Relaxed structures from a DFT study of the reaction O-SiCl3* + H2 → O-SiHCl2* + HCl (co-reactant's ligand exchange; following O-H* + SiCl4 → O-SiCl3* + HCl; the grafted Si is bonded to one O of the surface) on α-cristobalite SiO2(101) with 4.9 single silanols per nm²

They can include metastable forms, forms that only their symmetry keeps from distorting, and reference structures, such as a clean host or a free molecule. Many lattices were held, and may come from another functional. Learned potentials proposed many of the starting structures, and made any amorphous part.

A slab (3 Cl, 15 H, 64 O and 33 Si atoms), relaxed in r2SCAN+rVV10 with the first 40 atoms held:
115
Lattice="12.8567 0 0 -2.0524 12.6918 0 0 0 22.5" pbc="T T F"
H 7.08 2.814 6
H 3.353 5.987 6
H -0.375 9.16 6
H 8.755 12.333 6
H 1.73 0.184 6.474
H 10.859 3.357 6.474
H 7.132 6.53 6.474
H 3.405 9.703 6.474
O 5.86 1.102 7.332
O 2.133 4.275 7.332
O 11.262 7.448 7.332
O 7.535 10.621 7.332
Si 6.589 2.542 7.355
Si 2.862 5.715 7.355
Si -0.866 8.888 7.355
Si 8.264 12.061 7.355
Si 2.254 0.295 7.843
O 9.267 0.518 7.774
Si 11.383 3.467 7.843
O 5.539 3.691 7.774
Si 7.656 6.64 7.843
O 1.812 6.864 7.774
Si 3.929 9.813 7.843
O 10.941 10.037 7.774
O 0 2.816 7.898
O 9.129 5.989 7.898
O 5.402 9.162 7.898
O 1.675 12.335 7.898
Si 5.232 0.017 8.345
O 2.383 1.84 8.29
Si 1.505 3.19 8.345
O 11.512 5.013 8.29
Si 10.634 6.363 8.345
O 7.785 8.186 8.29
Si 6.907 9.536 8.345
O 4.058 11.358 8.29
O 7.806 2.577 8.414
O 4.078 5.75 8.414
O 0.351 8.923 8.414
O 9.481 12.096 8.414
Si 10.775 11.238 8.849
Si 9.108 1.72 8.853
O 10.409 2.677 8.865
Si 5.379 4.893 8.853
O 6.682 5.848 8.865
Si 1.65 8.063 8.853
O 2.951 9.022 8.866
O -0.772 12.187 8.868
O 5.247 0.636 9.84
O 1.529 3.83 9.824
O 10.669 7.012 9.819
O 6.932 10.182 9.821
O 1.461 7.476 10.348
O 10.53 10.666 10.339
O 8.931 1.149 10.353
O 5.196 4.325 10.356
O 0.118 2.131 11.245
O 9.226 5.326 11.213
O 5.467 8.517 11.22
Si 4.611 0.41 11.305
Si 0.871 3.566 11.268
Si 9.997 6.75 11.257
Si 6.261 9.931 11.261
O 1.732 11.703 11.285
O -0.165 4.759 11.609
O 8.966 7.943 11.594
O 5.247 11.136 11.605
O 3.613 1.63 11.658
Si 9.413 1.356 11.888
Si 5.688 4.547 11.886
Si 1.935 7.675 11.884
Si 11.035 10.838 11.865
O -0.35 10.184 12.01
O 10.887 0.744 12.129
O 7.158 3.93 12.126
O 3.414 7.085 12.132
O 9.536 2.922 12.266
O 5.805 6.114 12.259
O 2.036 9.247 12.257
Si 1.171 10.601 12.32
O -1.661 12.392 12.278
O 5.77 0.394 12.43
Si 12.438 1.097 12.383
O 2.037 3.612 12.387
Si 8.706 4.301 12.366
O 11.157 6.77 12.385
Si 4.958 7.483 12.367
O 7.424 9.934 12.385
Si -0.388 5.894 12.747
Si 8.733 9.059 12.747
O 8.356 0.585 12.831
Si 3.368 2.78 12.776
O 4.641 3.775 12.848
O 0.89 6.884 12.833
O 10.011 10.05 12.838
Si 5.06 12.242 12.783
O -0.188 1.781 13.845
O 8.932 5.01 13.818
O 5.165 8.185 13.824
O 1.312 11.255 13.805
H 0.714 1.735 14.194
O 2.989 2.139 14.22
H 9.833 4.956 14.17
O -0.747 5.186 14.169
H 6.071 8.182 14.167
O 8.383 8.328 14.159
O 4.89 11.528 14.222
H -0.356 4.324 14.349
H 8.716 7.431 14.288
H 4.85 10.565 14.251
H 3.605 1.551 14.674
Si 1.321 10.907 15.371
Cl 2.455 9.277 15.737
Cl -0.575 10.585 15.997
Cl 2.095 12.503 16.36

A slab (3 Cl, 15 H, 64 O and 33 Si atoms), relaxed in r2SCAN+rVV10 with the first 40 atoms held:
115
Lattice="12.8567 0 0 -2.0524 12.6918 0 0 0 22.5" pbc="T T F"
H 7.08 2.814 6
H 3.353 5.987 6
H -0.375 9.16 6
H 8.755 12.333 6
H 1.73 0.184 6.474
H 10.859 3.357 6.474
H 7.132 6.53 6.474
H 3.405 9.703 6.474
O 5.86 1.102 7.332
O 2.133 4.275 7.332
O 11.262 7.448 7.332
O 7.535 10.621 7.332
Si 6.589 2.542 7.355
Si 2.862 5.715 7.355
Si -0.866 8.888 7.355
Si 8.264 12.061 7.355
Si 2.254 0.295 7.843
O 9.267 0.518 7.774
Si 11.383 3.467 7.843
O 5.539 3.691 7.774
Si 7.656 6.64 7.843
O 1.812 6.864 7.774
Si 3.929 9.813 7.843
O 10.941 10.037 7.774
O 0 2.816 7.898
O 9.129 5.989 7.898
O 5.402 9.162 7.898
O 1.675 12.335 7.898
Si 5.232 0.017 8.345
O 2.383 1.84 8.29
Si 1.505 3.19 8.345
O 11.512 5.013 8.29
Si 10.634 6.363 8.345
O 7.785 8.186 8.29
Si 6.907 9.536 8.345
O 4.058 11.358 8.29
O 7.806 2.577 8.414
O 4.078 5.75 8.414
O 0.351 8.923 8.414
O 9.481 12.096 8.414
Si 9.108 1.722 8.85
O 10.41 2.677 8.865
Si 5.377 4.891 8.855
O 6.68 5.847 8.865
Si 1.649 8.066 8.857
O 2.954 9.02 8.866
Si 10.777 11.238 8.851
O -0.773 12.189 8.867
O 5.258 0.641 9.832
O 1.536 3.835 9.822
O 10.67 7.012 9.819
O 6.915 10.159 9.834
O 5.188 4.303 10.349
O 10.541 10.672 10.345
O 8.933 1.158 10.354
O 1.449 7.515 10.365
O 0.107 2.146 11.229
O 9.177 5.358 11.203
Si 9.981 6.766 11.249
Si 4.585 0.399 11.274
Si 0.869 3.577 11.263
O 5.452 8.531 11.297
Si 6.26 9.934 11.29
O 1.738 11.679 11.259
O 3.571 1.612 11.595
O -0.167 4.771 11.593
O 8.97 7.98 11.573
O 5.267 11.171 11.613
Si 9.419 1.395 11.881
Si 5.66 4.521 11.886
Si 1.915 7.694 11.908
Si 11.045 10.856 11.872
O -0.341 10.216 12.033
O 10.882 0.773 12.145
O 7.138 3.92 12.134
O 3.385 7.079 12.134
O 9.537 2.962 12.25
O 5.767 6.089 12.245
O 2.019 9.253 12.34
O -1.667 12.416 12.273
O 5.748 0.423 12.402
Si 12.437 1.12 12.379
O 2.027 3.607 12.392
Si 8.679 4.327 12.358
O 11.132 6.76 12.386
Si 4.928 7.461 12.408
O 7.428 9.949 12.409
Si 1.18 10.632 12.368
Si 3.343 2.733 12.746
Si -0.407 5.891 12.742
Si 5.054 12.31 12.736
O 8.353 0.634 12.831
O 4.617 3.725 12.837
O 0.862 6.889 12.84
Si 8.745 9.073 12.752
O 10.013 10.076 12.843
O -0.18 1.819 13.834
O 8.908 5.037 13.809
O 1.327 11.391 13.804
O 5.096 8.074 13.897
H 0.73 1.785 14.165
O 2.993 1.992 14.155
H 9.813 4.987 14.154
O -0.765 5.158 14.153
H 8.7 7.382 14.221
H 5.993 8.2 14.234
O 8.437 8.31 14.153
O 4.854 11.583 14.166
H 3.335 1.097 14.275
H -0.414 4.27 14.293
H 1.724 10.904 14.537
Si 4.894 11.293 15.73
Cl 3.266 10.169 16.225
Cl 6.562 10.271 16.218
Cl 6.871 0.337 16.765

A slab (3 Cl, 15 H, 64 O and 33 Si atoms), relaxed in r2SCAN+rVV10 with the first 40 atoms held:
115
Lattice="12.8567 0 0 -2.0524 12.6918 0 0 0 22.5" pbc="T T F"
H 7.08 2.814 6
H 3.353 5.987 6
H -0.375 9.16 6
H 8.755 12.333 6
H 1.73 0.184 6.474
H 10.859 3.357 6.474
H 7.132 6.53 6.474
H 3.405 9.703 6.474
O 5.86 1.102 7.332
O 2.133 4.275 7.332
O 11.262 7.448 7.332
O 7.535 10.621 7.332
Si 6.589 2.542 7.355
Si 2.862 5.715 7.355
Si -0.866 8.888 7.355
Si 8.264 12.061 7.355
Si 2.254 0.295 7.843
O 9.267 0.518 7.774
Si 11.383 3.467 7.843
O 5.539 3.691 7.774
Si 7.656 6.64 7.843
O 1.812 6.864 7.774
Si 3.929 9.813 7.843
O 10.941 10.037 7.774
O 0 2.816 7.898
O 9.129 5.989 7.898
O 5.402 9.162 7.898
O 1.675 12.335 7.898
Si 5.232 0.017 8.345
O 2.383 1.84 8.29
Si 1.505 3.19 8.345
O 11.512 5.013 8.29
Si 10.634 6.363 8.345
O 7.785 8.186 8.29
Si 6.907 9.536 8.345
O 4.058 11.358 8.29
O 7.806 2.577 8.414
O 4.078 5.75 8.414
O 0.351 8.923 8.414
O 9.481 12.096 8.414
Si 10.777 11.239 8.846
Si 9.108 1.719 8.852
O 10.409 2.676 8.865
Si 5.378 4.893 8.855
O 6.682 5.847 8.866
Si 1.648 8.064 8.85
O 2.952 9.021 8.868
O -0.771 12.189 8.867
O 5.258 0.639 9.84
O 1.543 3.84 9.817
O 10.647 7.004 9.827
O 6.944 10.164 9.828
O 8.936 1.131 10.347
O 1.434 7.482 10.342
O 10.55 10.665 10.336
O 5.18 4.328 10.356
O 0.134 2.13 11.214
Si 4.638 0.389 11.307
Si 0.887 3.563 11.259
O 9.238 5.342 11.281
Si 10.014 6.763 11.291
O 5.495 8.502 11.266
Si 6.304 9.906 11.281
O 1.806 11.656 11.281
O -0.151 4.746 11.611
O 5.28 11.114 11.61
O 3.614 1.578 11.682
O 9.003 7.967 11.654
Si 11.086 10.85 11.849
Si 9.448 1.349 11.87
Si 5.696 4.515 11.883
Si 1.955 7.638 11.866
O 3.432 7.022 12.03
O -0.304 10.181 11.981
O 10.92 0.727 12.101
O 7.164 3.878 12.07
O 9.561 2.913 12.239
O -1.598 12.408 12.245
O 5.811 6.072 12.299
O 2.077 9.204 12.278
Si 1.22 10.564 12.309
O 5.809 0.387 12.426
Si 12.469 1.093 12.354
O 2.056 3.588 12.375
Si 8.698 4.274 12.381
O 11.205 6.773 12.385
Si 4.958 7.439 12.372
O 7.463 9.926 12.401
O 8.404 0.57 12.832
Si 3.376 2.751 12.778
O 4.663 3.722 12.847
Si -0.361 5.876 12.757
O 0.932 6.851 12.838
Si 8.799 9.099 12.804
O 10.069 10.101 12.845
Si 5.105 12.237 12.755
O -0.172 1.782 13.817
O 1.349 11.229 13.795
O 8.809 4.887 13.875
O 5.173 8.045 13.864
H 4.944 8.967 14.038
O 4.94 11.396 14.141
H 0.728 1.742 14.173
O 2.985 2.13 14.231
H 9.688 5.1 14.213
O -0.697 5.165 14.179
H -0.412 4.251 14.295
O 8.662 8.47 14.284
H 7.863 7.965 14.472
H 3.622 1.584 14.706
H 4.874 11.867 14.976
Si 1.402 10.983 15.371
Cl 2.374 9.274 15.826
Cl -0.462 10.964 16.134
Cl 2.424 12.556 16.201

A slab (3 Cl, 15 H, 64 O and 33 Si atoms), relaxed in r2SCAN+rVV10 with the first 40 atoms held:
115
Lattice="12.8567 0 0 -2.0524 12.6918 0 0 0 22.5" pbc="T T F"
H 7.08 2.814 6
H 3.353 5.987 6
H -0.375 9.16 6
H 8.755 12.333 6
H 1.73 0.184 6.474
H 10.859 3.357 6.474
H 7.132 6.53 6.474
H 3.405 9.703 6.474
O 5.86 1.102 7.332
O 2.133 4.275 7.332
O 11.262 7.448 7.332
O 7.535 10.621 7.332
Si 6.589 2.542 7.355
Si 2.862 5.715 7.355
Si -0.866 8.888 7.355
Si 8.264 12.061 7.355
Si 2.254 0.294 7.843
O 9.266 0.518 7.774
Si 11.383 3.467 7.843
O 5.539 3.691 7.774
Si 7.656 6.64 7.843
O 1.812 6.864 7.774
Si 3.929 9.813 7.843
O 10.942 10.037 7.774
O 0 2.816 7.898
O 9.129 5.989 7.898
O 5.402 9.162 7.898
O 1.675 12.335 7.898
Si 5.232 0.017 8.345
O 2.383 1.84 8.29
Si 1.505 3.19 8.345
O 11.512 5.013 8.29
Si 10.634 6.363 8.345
O 7.785 8.186 8.29
Si 6.907 9.536 8.345
O 4.058 11.358 8.29
O 7.806 2.577 8.414
O 4.078 5.75 8.414
O 0.351 8.923 8.414
O 9.48 12.096 8.414
Si 10.775 11.238 8.849
Si 9.108 1.719 8.854
O 10.409 2.677 8.865
Si 5.379 4.893 8.854
O 6.681 5.849 8.866
Si 1.651 8.064 8.852
O 2.952 9.023 8.867
O -0.772 12.187 8.868
O 5.247 0.639 9.839
O 1.524 3.831 9.824
O 10.667 7.013 9.819
O 6.931 10.185 9.819
O 1.464 7.48 10.349
O 10.532 10.661 10.338
O 8.932 1.147 10.354
O 5.194 4.327 10.357
O 9.222 5.33 11.217
O 5.47 8.517 11.22
Si 4.608 0.414 11.302
O 0.11 2.138 11.251
Si 0.866 3.572 11.269
Si 9.994 6.753 11.257
Si 6.259 9.934 11.259
O 1.728 11.706 11.28
O -0.165 4.768 11.611
O 8.963 7.947 11.591
O 5.242 11.138 11.602
O 3.608 1.633 11.652
Si 9.411 1.357 11.889
Si 5.684 4.546 11.888
Si 1.938 7.683 11.885
Si 11.034 10.838 11.864
O -0.351 10.187 12.016
O 10.884 0.744 12.138
O 7.155 3.931 12.13
O 3.415 7.093 12.138
O 9.533 2.924 12.265
O 5.802 6.113 12.263
O 2.037 9.255 12.258
Si 1.17 10.608 12.319
O -1.663 12.394 12.267
O 5.765 0.398 12.428
Si 12.435 1.098 12.387
O 2.035 3.618 12.385
Si 8.704 4.303 12.368
O 11.154 6.776 12.386
Si 4.961 7.486 12.37
O 7.422 9.942 12.382
Si -0.39 5.904 12.748
Si 8.729 9.064 12.745
O 8.352 0.585 12.829
Si 3.363 2.781 12.773
O 4.638 3.771 12.849
O 0.89 6.892 12.832
O 10.008 10.052 12.837
Si 5.055 12.244 12.78
O 8.931 5.009 13.821
O 5.176 8.191 13.825
O 1.318 11.269 13.801
O -0.184 1.77 13.851
H 0.723 1.736 14.189
O 2.979 2.138 14.215
H 9.835 4.961 14.167
O -0.753 5.204 14.173
H 6.085 8.189 14.161
O 8.368 8.332 14.154
H 4.864 10.564 14.25
O 4.879 11.529 14.218
H 8.707 7.439 14.291
H -0.333 4.362 14.382
H 3.592 1.549 14.672
Si 1.333 10.941 15.371
Cl 2.47 9.318 15.758
Cl -0.56 10.625 16.007
Cl 2.103 12.552 16.341

A slab (3 Cl, 15 H, 64 O and 33 Si atoms), relaxed in r2SCAN+rVV10 with the first 40 atoms held:
115
Lattice="12.8567 0 0 -2.0524 12.6918 0 0 0 27.5" pbc="T T F"
H 7.08 2.814 6
H 3.353 5.987 6
H -0.375 9.16 6
H 8.755 12.333 6
H 1.73 0.184 6.474
H 10.859 3.357 6.474
H 7.132 6.53 6.474
H 3.405 9.703 6.474
O 5.86 1.102 7.332
O 2.133 4.275 7.332
O 11.262 7.448 7.332
O 7.535 10.621 7.332
Si 6.589 2.542 7.355
Si 2.862 5.715 7.355
Si -0.866 8.888 7.355
Si 8.264 12.061 7.355
Si 2.254 0.294 7.843
O 9.266 0.518 7.774
Si 11.383 3.467 7.843
O 5.539 3.691 7.774
Si 7.656 6.64 7.843
O 1.812 6.864 7.774
Si 3.929 9.813 7.843
O 10.942 10.037 7.774
O 0 2.816 7.898
O 9.129 5.989 7.898
O 5.402 9.162 7.898
O 1.675 12.335 7.898
Si 5.232 0.017 8.345
O 2.383 1.84 8.29
Si 1.505 3.19 8.345
O 11.512 5.013 8.29
Si 10.634 6.363 8.345
O 7.785 8.186 8.29
Si 6.907 9.536 8.345
O 4.058 11.358 8.29
O 7.806 2.577 8.414
O 4.078 5.75 8.414
O 0.351 8.923 8.414
O 9.48 12.096 8.414
Si 10.775 11.238 8.85
Si 9.107 1.719 8.855
O 10.409 2.676 8.865
Si 5.379 4.893 8.854
O 6.681 5.849 8.865
Si 1.651 8.065 8.852
O 2.952 9.023 8.868
O -0.772 12.187 8.869
O 5.246 0.637 9.84
O 1.526 3.831 9.823
O 10.669 7.012 9.82
O 6.931 10.183 9.82
O 1.462 7.48 10.348
O 10.532 10.661 10.338
O 8.93 1.147 10.354
O 5.19 4.326 10.356
O 0.115 2.135 11.249
O 9.224 5.326 11.215
O 5.467 8.517 11.221
Si 4.609 0.413 11.305
Si 0.868 3.57 11.268
Si 9.996 6.75 11.257
Si 6.259 9.932 11.261
O 1.728 11.707 11.287
O -0.166 4.765 11.61
O 8.964 7.944 11.593
O 5.244 11.137 11.604
O 3.61 1.634 11.654
Si 9.411 1.356 11.89
Si 5.683 4.546 11.886
Si 1.936 7.681 11.885
Si 11.035 10.836 11.865
O -0.351 10.185 12.016
O 10.885 0.744 12.132
O 7.154 3.93 12.123
O 3.413 7.089 12.134
O 9.532 2.923 12.269
O 5.802 6.112 12.26
O 2.037 9.253 12.259
Si 1.17 10.606 12.323
O -1.662 12.392 12.269
O 5.769 0.398 12.428
Si 12.436 1.096 12.384
O 2.036 3.618 12.384
Si 8.701 4.301 12.366
O 11.154 6.772 12.386
Si 4.958 7.484 12.369
O 7.422 9.935 12.385
Si -0.389 5.899 12.748
Si 8.73 9.059 12.747
O 8.355 0.583 12.832
Si 3.364 2.781 12.774
O 0.889 6.89 12.831
O 10.008 10.05 12.837
Si 5.057 12.242 12.782
O 4.638 3.774 12.85
O -0.185 1.771 13.848
O 8.922 5.011 13.819
O 5.169 8.186 13.826
O 1.316 11.263 13.807
H 0.72 1.732 14.19
O 2.978 2.139 14.216
H 9.821 4.954 14.175
O -0.75 5.197 14.173
H 6.077 8.185 14.165
O 8.376 8.329 14.158
O 4.882 11.528 14.221
H 8.712 7.434 14.291
H 4.859 10.564 14.251
H -0.337 4.349 14.373
H 3.594 1.557 14.677
Si 1.313 10.939 15.377
Cl 2.444 9.317 15.784
Cl -0.588 10.629 15.994
Cl 2.078 12.552 16.35

A slab (3 Cl, 17 H, 64 O and 33 Si atoms), relaxed in r2SCAN+rVV10 with the first 40 atoms held:
117
Lattice="12.8567 0 0 -2.0524 12.6918 0 0 0 27.5" pbc="T T F"
H 7.08 2.814 6
H 3.353 5.987 6
H -0.375 9.16 6
H 8.755 12.333 6
H 1.73 0.184 6.474
H 10.859 3.357 6.474
H 7.132 6.53 6.474
H 3.405 9.703 6.474
O 5.86 1.102 7.332
O 2.133 4.275 7.332
O 11.262 7.448 7.332
O 7.535 10.621 7.332
Si 6.589 2.542 7.355
Si 2.862 5.715 7.355
Si -0.866 8.888 7.355
Si 8.264 12.061 7.355
Si 2.254 0.294 7.843
O 9.266 0.518 7.774
Si 11.383 3.467 7.843
O 5.539 3.691 7.774
Si 7.656 6.64 7.843
O 1.812 6.864 7.774
Si 3.929 9.813 7.843
O 10.942 10.037 7.774
O 0 2.816 7.898
O 9.129 5.989 7.898
O 5.402 9.162 7.898
O 1.675 12.335 7.898
Si 5.232 0.017 8.345
O 2.383 1.84 8.29
Si 1.505 3.19 8.345
O 11.512 5.013 8.29
Si 10.634 6.363 8.345
O 7.785 8.186 8.29
Si 6.907 9.536 8.345
O 4.058 11.358 8.29
O 7.806 2.577 8.414
O 4.078 5.75 8.414
O 0.351 8.923 8.414
O 9.48 12.096 8.414
Si 10.777 11.239 8.846
Si 9.107 1.719 8.853
O 10.409 2.675 8.866
Si 5.378 4.894 8.854
O 6.681 5.848 8.867
Si 1.648 8.064 8.851
O 2.952 9.02 8.869
O -0.771 12.189 8.868
O 5.259 0.641 9.839
O 1.544 3.832 9.822
O 10.644 7.001 9.828
O 6.952 10.165 9.827
O 8.93 1.13 10.348
O 1.43 7.485 10.343
O 10.549 10.663 10.335
O 5.18 4.329 10.356
O 0.124 2.123 11.215
Si 4.635 0.381 11.303
Si 0.885 3.552 11.261
O 9.249 5.328 11.283
Si 10.017 6.754 11.295
O 5.502 8.496 11.254
Si 6.311 9.9 11.277
O 1.809 11.645 11.263
O -0.149 4.738 11.613
O 5.287 11.108 11.606
O 3.61 1.568 11.681
O 8.999 7.95 11.665
Si 11.083 10.847 11.849
Si 9.439 1.337 11.873
Si 5.695 4.515 11.883
Si 1.955 7.636 11.866
O 3.434 7.022 12.019
O -0.305 10.179 11.982
O 10.912 0.714 12.097
O 7.164 3.879 12.069
O -1.602 12.405 12.245
O 9.554 2.899 12.25
O 5.808 6.071 12.304
O 2.072 9.2 12.287
Si 1.22 10.564 12.302
O 5.802 0.377 12.426
Si 12.459 1.085 12.354
O 2.05 3.568 12.382
Si 8.699 4.266 12.384
O 11.211 6.769 12.386
Si 4.958 7.441 12.365
O 7.464 9.914 12.403
O 8.395 0.556 12.834
Si 3.378 2.742 12.78
O 4.661 3.719 12.842
Si -0.358 5.869 12.758
O 0.938 6.84 12.838
Si 8.801 9.09 12.81
O 10.068 10.094 12.844
Si 5.095 12.224 12.755
O -0.187 1.773 13.818
O 1.36 11.252 13.774
O 8.81 4.885 13.876
O 5.162 8.058 13.853
H 4.977 8.992 14.012
O 4.921 11.376 14.136
H 0.7 1.695 14.198
O 3.008 2.12 14.237
H 9.692 5.088 14.213
O -0.697 5.159 14.18
H -0.407 4.247 14.3
O 8.667 8.472 14.294
H 7.889 7.936 14.48
H 3.676 1.64 14.738
H 4.648 11.83 14.937
Si 1.139 11.133 15.349
Cl -0.762 11.605 15.825
Cl 1.615 9.292 16.014
Cl 2.392 12.498 16.233
H 0.481 10.739 18.936
H 0.886 11.339 19.106

A slab (3 Cl, 17 H, 64 O and 33 Si atoms), relaxed in r2SCAN+rVV10 with the first 40 atoms held:
117
Lattice="12.8567 0 0 -2.0524 12.6918 0 0 0 27.5" pbc="T T F"
H 7.08 2.814 6
H 3.353 5.987 6
H -0.375 9.16 6
H 8.755 12.333 6
H 1.73 0.184 6.474
H 10.859 3.357 6.474
H 7.132 6.53 6.474
H 3.405 9.703 6.474
O 5.86 1.102 7.332
O 2.133 4.275 7.332
O 11.262 7.448 7.332
O 7.535 10.621 7.332
Si 6.589 2.542 7.355
Si 2.862 5.715 7.355
Si -0.866 8.888 7.355
Si 8.264 12.061 7.355
Si 2.254 0.294 7.843
O 9.266 0.518 7.774
Si 11.383 3.467 7.843
O 5.539 3.691 7.774
Si 7.656 6.64 7.843
O 1.812 6.864 7.774
Si 3.929 9.813 7.843
O 10.942 10.037 7.774
O 0 2.816 7.898
O 9.129 5.989 7.898
O 5.402 9.162 7.898
O 1.675 12.335 7.898
Si 5.232 0.017 8.345
O 2.383 1.84 8.29
Si 1.505 3.19 8.345
O 11.512 5.013 8.29
Si 10.634 6.363 8.345
O 7.785 8.186 8.29
Si 6.907 9.536 8.345
O 4.058 11.358 8.29
O 7.806 2.577 8.414
O 4.078 5.75 8.414
O 0.351 8.923 8.414
O 9.48 12.096 8.414
Si 10.776 11.239 8.845
Si 9.108 1.719 8.851
O 10.409 2.675 8.866
Si 5.378 4.894 8.854
O 6.681 5.848 8.866
Si 1.649 8.064 8.851
O 2.952 9.022 8.869
O -0.77 12.187 8.869
O 1.551 3.84 9.818
O 10.648 7.006 9.826
O 6.955 10.175 9.823
O 5.244 0.612 9.852
O 8.93 1.129 10.346
O 1.439 7.482 10.343
O 10.534 10.664 10.332
O 5.188 4.326 10.355
O 0.173 2.098 11.198
O 5.52 8.501 11.247
Si 4.66 0.383 11.338
Si 0.907 3.541 11.261
O 9.271 5.327 11.285
Si 10.036 6.754 11.297
Si 6.325 9.907 11.277
O 1.836 11.649 11.386
O -0.153 4.701 11.626
O 5.297 11.107 11.62
O 3.644 1.581 11.703
O 9.016 7.944 11.679
Si 11.095 10.831 11.836
Si 9.47 1.337 11.86
Si 5.721 4.518 11.875
Si 1.974 7.618 11.864
O -0.297 10.153 11.93
O 3.461 7.017 12.003
O 10.944 0.708 12.054
O 7.187 3.872 12.052
O 9.585 2.898 12.239
O -1.578 12.385 12.246
Si 12.489 1.071 12.335
O 5.845 6.077 12.284
O 2.076 9.175 12.311
O 5.859 0.407 12.427
O 2.074 3.572 12.378
Si 8.721 4.258 12.377
O 11.241 6.767 12.376
Si 4.984 7.438 12.352
O 7.486 9.921 12.394
Si 1.208 10.53 12.356
O 8.448 0.552 12.84
Si 3.406 2.76 12.794
O 4.688 3.742 12.85
Si -0.343 5.85 12.756
O 0.974 6.791 12.825
Si 8.815 9.091 12.814
O 10.092 10.083 12.847
Si 5.136 12.235 12.764
O -0.179 1.772 13.796
O 5.19 8.051 13.843
O 8.822 4.864 13.876
O 1.237 11.116 13.883
H 4.992 8.982 14.004
H 0.687 1.66 14.21
H 9.7 5.075 14.217
O -0.696 5.166 14.188
O 4.975 11.406 14.158
O 3.056 2.157 14.261
H -0.4 4.258 14.324
O 8.662 8.486 14.303
H 7.852 8.003 14.496
H 3.776 1.823 14.809
H 4.969 11.914 14.975
Si 0.632 10.756 15.331
Cl -0.021 8.846 15.411
Cl -0.883 12.024 15.798
Cl 5.456 0.867 16.249
H 1.692 10.946 16.342
H 2.703 12.48 16.334

A slab (3 Cl, 17 H, 64 O and 33 Si atoms), relaxed in r2SCAN+rVV10 with the first 40 atoms held:
117
Lattice="12.8567 0 0 -2.0524 12.6918 0 0 0 27.5" pbc="T T F"
H 7.08 2.814 6
H 3.353 5.987 6
H -0.375 9.16 6
H 8.755 12.333 6
H 1.73 0.184 6.474
H 10.859 3.357 6.474
H 7.132 6.53 6.474
H 3.405 9.703 6.474
O 5.86 1.102 7.332
O 2.133 4.275 7.332
O 11.262 7.448 7.332
O 7.535 10.621 7.332
Si 6.589 2.542 7.355
Si 2.862 5.715 7.355
Si -0.866 8.888 7.355
Si 8.264 12.061 7.355
Si 2.254 0.294 7.843
O 9.266 0.518 7.774
Si 11.383 3.467 7.843
O 5.539 3.691 7.774
Si 7.656 6.64 7.843
O 1.812 6.864 7.774
Si 3.929 9.813 7.843
O 10.942 10.037 7.774
O 0 2.816 7.898
O 9.129 5.989 7.898
O 5.402 9.162 7.898
O 1.675 12.335 7.898
Si 5.232 0.017 8.345
O 2.383 1.84 8.29
Si 1.505 3.19 8.345
O 11.512 5.013 8.29
Si 10.634 6.363 8.345
O 7.785 8.186 8.29
Si 6.907 9.536 8.345
O 4.058 11.358 8.29
O 7.806 2.577 8.414
O 4.078 5.75 8.414
O 0.351 8.923 8.414
O 9.48 12.096 8.414
Si 9.108 1.719 8.855
O 10.409 2.676 8.865
Si 5.379 4.893 8.854
O 6.681 5.848 8.865
Si 1.651 8.064 8.853
O 2.952 9.022 8.867
Si 10.775 11.238 8.85
O -0.772 12.187 8.869
O 5.243 0.636 9.841
O 1.528 3.834 9.821
O 10.671 7.012 9.819
O 6.931 10.181 9.821
O 1.462 7.481 10.35
O 10.529 10.666 10.341
O 8.93 1.151 10.356
O 5.189 4.325 10.356
O 0.115 2.133 11.24
O 9.216 5.33 11.21
O 5.456 8.522 11.222
Si 4.605 0.413 11.306
Si 0.865 3.57 11.263
Si 9.993 6.751 11.254
Si 6.256 9.934 11.26
O 1.726 11.705 11.288
O -0.173 4.762 11.599
O 8.964 7.948 11.585
O 5.247 11.145 11.598
O 3.607 1.634 11.656
Si 9.408 1.363 11.892
Si 5.678 4.548 11.886
Si 1.928 7.68 11.889
Si 11.028 10.84 11.869
O -0.357 10.189 12.019
O 10.882 0.755 12.139
O 7.148 3.934 12.127
O 3.407 7.092 12.142
O 9.527 2.93 12.272
O 5.796 6.116 12.257
O 2.026 9.251 12.266
Si 1.164 10.607 12.327
O -1.67 12.396 12.277
O 5.765 0.399 12.429
Si 12.435 1.104 12.383
O 2.031 3.62 12.38
Si 8.696 4.309 12.365
O 11.149 6.768 12.387
Si 4.952 7.487 12.371
O 7.416 9.932 12.387
Si -0.396 5.89 12.744
Si 8.727 9.056 12.745
O 8.351 0.59 12.833
Si 3.358 2.784 12.774
O 0.881 6.883 12.831
O 10.001 10.052 12.84
Si 5.056 12.246 12.78
O 4.632 3.776 12.85
O -0.181 1.796 13.84
O 8.918 5.027 13.814
O 5.171 8.188 13.827
O 1.306 11.268 13.807
O 8.376 8.313 14.15
H 0.726 1.759 14.18
O 2.965 2.146 14.215
H 9.818 4.969 14.17
O -0.751 5.173 14.162
H 6.08 8.178 14.164
H 4.889 10.559 14.245
O 4.877 11.523 14.214
H -0.379 4.298 14.325
H 8.692 7.406 14.261
H 3.58 1.569 14.686
Si 1.349 10.979 15.383
Cl 2.451 9.337 15.789
Cl -0.538 10.735 16.068
Cl 2.184 12.594 16.293
H 8.462 11.614 20.358
H 8.875 11.163 20.78
